[HSE06] TlPbSCl (Cmcm): computed band gap E_g = 1.68 eV
[DD-r2SCANH with spin-orbit coupling] La3Zn2Sb3O14 (R-3m): computed band gap E_g = 5.07 eV